{"formula": "Al2Ga2Ca (100) surface", "sg": "P4/nmm", "case": "6.4 Å thin film", "xc": "PBEsol", "vacuum work function [eV]": 4.1}
{"formula": "Ga2S2Te (010) surface", "sg": "Cc", "case": "6.9 Å thin film", "xc": "HSEsol", "computed lowest direct band-gap energy E_dir [eV]": 1.937}
{"formula": "InLa2SrN", "sg": "P4/mmm", "case": "neutral antisite La on the Sr sublattice, 30-atom cell, chemical potentials of the pure elements", "xc": "optB88-vdW", "remark": "doubtful: it includes the strain energy of another functional's geometry", "formation energy E_f [eV]": -0.2}
{"formula": "Ga5InAsSb5", "sg": "P2", "case": "neutral Ga vacancy (site 1 of 3), 24-atom cell, chemical potentials of the pure elements", "xc": "HSE06", "remark": "doubtful: it includes the strain energy of another functional's geometry", "formation energy E_f [eV]": 2.9}
{"formula": "PtS", "sg": "P42/mmc", "case": "Mo substituting for Pt, 1 in 16", "xc": "PBEsol", "remark": "doubtful", "total spin moment m_s of the cell [Bohr magnetons]": 0.328, "largest local spin magnetic moment μ_spin [Bohr magnetons]": 0.170}
{"formula": "Ni6PdPt2", "sg": "P4_2/mnm", "xc": "EAM (force field)", "incompressibility [GPa]": 198}
{"formula": "Ag4CaP2 (001) surface", "sg": "P4_2/mnm", "case": "8.2 Å thin film", "xc": "r2SCAN", "DOS near E_F (about ±0.2 eV) [states/eV per atom]": 0.303}
{"formula": "Rh6Al2B", "sg": "Fm-3m", "case": "(111) surface, 13.5 Å film", "xc": "r2SCAN", "vacuum work function [eV]": 4.9}
{"formula": "Ag2Ni7", "sg": "P-31m", "case": "neutral Ni vacancy (next to 6 Ag and 6 Ni), 27-atom cell, Ni-rich growth conditions", "xc": "r2SCAN", "remark": "doubtful: it includes the strain energy of another functional's geometry", "formation energy E_f [eV]": 0.4}
{"formula": "B8 AlAs", "case": "Ge-for-As substitution, 1-in-36 replacement", "xc": "LDA", "remark": "doubtful: it includes the strain energy of another functional's geometry", "energy of substitution [eV]": 1.1}
{"formula": "ZnNiCoTi", "sg": "F-43m", "xc": "r2SCAN", "average volume per atom [Å^3/atom]": 12}
{"formula": "InPdPtY (110) surface", "sg": "F-43m", "case": "9.5 Å thin film", "xc": "PBEsol", "DOS near E_F (about ±0.2 eV) [states/eV per atom]": 0.526}
{"formula": "AlGa2Mg3", "case": "(010) surface slab, t_film ≈ 7 Å, surface ∥ parent {001}_tet, Cd replacing the outermost Mg", "xc": "HSE12+SOC", "computed electronic band gap [eV]": 0.0}
{"formula": "Ag2TlInS4", "sg": "I-4", "xc": "PET-MAD-S 1.6 (machine-learned potential)", "average volume per atom [Å^3/atom]": 25}
{"formula": "Hg2U (10-10) surface", "sg": "P6/mmm", "case": "17.6 Å thin film", "xc": "HSE06", "computed electronic band gap [eV]": 0.0}
{"formula": "KP2BiSe6", "sg": "P21", "xc": "PBEsol", "computed largest gap near E_F [eV]": 1.730, "computed gap between the highest occupied and lowest unoccupied levels [eV]": 1.730}
{"formula": "SnZnCoRh (110) surface", "sg": "F-43m", "case": "8.6 Å thin film", "xc": "HISS", "net spin moment [μB per atom]": 0.4}
{"formula": "hexagonal LaH3O3", "sg": "P63/m", "case": "neutral H interstitial, 28-atom cell, from the pure elements", "xc": "r²SCAN+D4", "remark": "doubtful: it includes the strain energy of another functional's geometry", "formation energy E_f [eV]": 2.0}
{"formula": "Ga5In3P8", "sg": "Amm2", "xc": "HISS", "computed largest gap near E_F [eV]": 2.377, "computed gap between the highest occupied and lowest unoccupied levels [eV]": 2.377}
{"formula": "B1 TaC", "xc": "r²SCAN-L", "DOS near E_F (about ±0.4 eV) [states/eV per atom]": 0.313}
{"formula": "NbTaN2 (11-20) surface", "sg": "P-6m2", "case": "5.9 Å thin film", "xc": "vdW-DF-cx", "DOS near E_F (about ±0.2 eV) [states/eV per atom]": 0.616}
{"formula": "Mg2ScSn3", "sg": "Cmmm", "case": "(010) surface, 21.4 Å film", "xc": "PBEsol", "computed electronic band gap [eV]": 0.0}
{"formula": "InRh3Mg2 (110) surface", "sg": "P4/mmm", "case": "6.6 Å thin film", "xc": "rev-vdW-DF2", "DOS near E_F (about ±0.2 eV) [states/eV per atom]": 0.922}
{"formula": "MoWTaP3", "sg": "R3", "case": "Hf-for-W substitution, 1-in-4 replacement", "xc": "r2SCAN", "DOS near E_F (about ±0.4 eV) [states/eV per atom]": 0.407}